DFT results

## cubic Y2O3 (Ia-3), interstitial Mn, with the pure elements as reservoirs
rev-vdW-DF2 with HSE06 band edges results
remark: a lower state may be missing; not checked against measurements
defect formation enthalpy with the Fermi energy at midgap: 2.41 eV
q minimizing the formation energy E_f(q) at EF = Eg/2 above the VBM: 2 e

## cubic La2O3 (Ia-3), Ti interstitial defect, Δμi = 0 for all elements, relative to the elemental phases
r2SCAN with HSE06 band edges results
remark: a lower state may be missing; an unsure finite-size correction; not checked against measurements
defect formation enthalpy with the Fermi energy at midgap: -2.07 eV
q minimizing the formation energy E_f(q) at EF = Eg/2 above the VBM: 4 e

## BiSbTe3 (P2/m), B-on-Sb substitution, ordered structure, atoms exchanged with the bulk elements
rev-vdW-DF2 with HSE06 band edges results
remark: an unsure finite-size correction; not checked against measurements
defect formation enthalpy with the Fermi energy at midgap: 2.10 eV
q minimizing the formation energy E_f(q) at EF = Eg/2 above the VBM: 0.00 e

## rhombohedral Bi2Te3 (R-3m), interstitial Ta, with the pure elements as reservoirs
HSE results
remark: a lower state may be missing; a hybrid suits this metal reservoir poorly; not checked against measurements
defect formation enthalpy with the Fermi energy at midgap: 1.28 eV
q minimizing the formation energy E_f(q) at EF = Eg/2 above the VBM: 3 e
defect formation energy at the valence band maximum (q = +4): -0.31 eV
defect formation energy at the valence band maximum (q = +3): -0.01 eV
defect formation energy at the valence band maximum (q = +2): 0.63 eV
defect formation energy at the valence band maximum (q = +1): 1.45 eV

## ordered GeSe0.75S0.25 (P-1), Br-on-Se substitution, ordered alloy, Wyckoff position 2i, CN = 3 (Ge), d_avg = 2.56 Å, Δμ = 0 relative to the pure elements
r2SCAN+rVV10 with HSE06 band edges results
remark: not checked against measurements
defect formation enthalpy with the Fermi energy at midgap: 0.38 eV
q minimizing the formation energy E_f(q) at EF = Eg/2 above the VBM: 1 e

## Zn2SnO4 (P4122), Mg on Sn's site, with the pure elements as reservoirs
HSE results
remark: not checked against measurements
defect formation enthalpy with the Fermi energy at midgap: 1.34 eV
q minimizing the formation energy E_f(q) at EF = Eg/2 above the VBM: -2 e
defect formation energy at the valence band maximum (q = +2): 0.23 eV
defect formation energy at the valence band maximum (q = +1): 0.38 eV
defect formation energy at the valence band maximum (q = 0): 1.46 eV
defect formation energy at the valence band maximum (q = -2): 4.65 eV

## trigonal YOF, Br-on-O substitution, Δμi = 0 for all elements, relative to the elemental phases
r2SCAN with HSE06 band edges results
remark: not converged with the cell's size; not checked against measurements
defect formation enthalpy with the Fermi energy at midgap: 5.34 eV
q minimizing the formation energy E_f(q) at EF = Eg/2 above the VBM: 1 e

## ZnTe (F-43m), Rh-on-Zn substitution, Δμi = 0 for all elements, relative to the elemental phases
rev-vdW-DF2 with HSE06 band edges results
remark: not checked against measurements
defect formation enthalpy with the Fermi energy at midgap: 2.17 eV
q minimizing the formation energy E_f(q) at EF = Eg/2 above the VBM: 0.00 e

## ordered AlSb0.125As0.875 (F-43m), Pd interstitial defect, ordered structure, atoms exchanged with the bulk elements
rev-vdW-DF2 with HSE06 band edges results
remark: a lower state may be missing; not checked against measurements
defect formation enthalpy with the Fermi energy at midgap: 0.76 eV
q minimizing the formation energy E_f(q) at EF = Eg/2 above the VBM: 0.00 e

## ordered Mg0.5Zn0.5Se (P-4m2), Cr interstitial defect, ordered structure, atoms exchanged with the bulk elements
r2SCAN+rVV10 with HSE06 band edges results
remark: a lower state may be missing; not checked against measurements
defect formation enthalpy with the Fermi energy at midgap: 1.44 eV
q minimizing the formation energy E_f(q) at EF = Eg/2 above the VBM: 1 e

## Al7BN8 (Cm), Pb-on-Al substitution, ordered alloy, 4b site with 4 N nearest neighbors at an average distance of 1.90 Å, chemical potentials set to those of the pure elements
r2SCAN with HSE06 band edges results
remark: not checked against measurements
defect formation enthalpy with the Fermi energy at midgap: 6.32 eV
q minimizing the formation energy E_f(q) at EF = Eg/2 above the VBM: 1 e

## cubic Sc2O3 (Ia-3), Ta interstitial defect, Δμi = 0 for all elements, relative to the elemental phases
HSE results
remark: a lower state may be missing; a hybrid suits this metal reservoir poorly; not checked against measurements
defect formation enthalpy with the Fermi energy at midgap: 2.71 eV
q minimizing the formation energy E_f(q) at EF = Eg/2 above the VBM: 4 e
defect formation energy at the valence band maximum (q = +4): -8.71 eV
defect formation energy at the valence band maximum (q = +3): -5.39 eV
defect formation energy at the valence band maximum (q = +2): -1.87 eV
defect formation energy at the valence band maximum (q = +1): 2.09 eV